Simulation summary

CuCoO3 (#148) was studied in CHGNet 0.3.0 (machine-learned potential), where its volume equals 9 Å³ per atom.
ordered Al0.75Ga0.25Sb (#215) was studied in r2SCAN meta-GGA, where its volume equals 29 Å³ per atom.
Within PET-OMAD-S (machine-learned potential), AuIrRh2Mg4 (#12) is found to have a volume of 15 Å³ per atom.
Within PET-OMAD-S (machine-learned potential), CaTiIr2Ge (I-4m2) is found to have a volume of 18 Å³ per atom.
Within Stillinger-Weber (force field), HgZnS2 (Pmc21) is found to have a volume of 22 Å³ per atom.
Ba2CuSi3 (Fmmm) was studied in r2SCAN meta-GGA, where its volume equals 25 Å³ per atom.
Zn3Mg2S4Te (#160) was studied in MACE-MPA-0+D3(BJ) (machine-learned potential), where its volume equals 22 Å³ per atom.
Mn8Nb2TiZr (#156) was studied in MACE-MPA-0 (machine-learned potential), where its volume equals 13 Å³ per atom.
Zr3ScSb2P2 (#8) was studied in r2SCAN meta-GGA, where its volume equals 21 Å³ per atom.
Within GGA-PBEsol, TaTiNb16 (C2/m) is found to have a volume of 17 Å³ per atom.
BaZn2SiGeO7 (P21/m) was studied in r2SCAN meta-GGA, where its volume equals 15 Å³ per atom.
AgY5SeS3 (#8) was studied in r2SCAN meta-GGA, where its volume equals 23 Å³ per atom.
Within GGA-PBEsol, Pb3SSeTe (#12) is found to have a volume of 29 Å³ per atom.
AuAgK2S2 (#38) was studied in MACE-MPA-0 (machine-learned potential), where its volume equals 27 Å³ per atom.
Hg2CdTe3 (#36) was studied in Stillinger-Weber (force field), where its volume equals 34 Å³ per atom.
SnAg5Mg4 (#123) was studied in GGA-PBEsol, where its volume equals 18 Å³ per atom.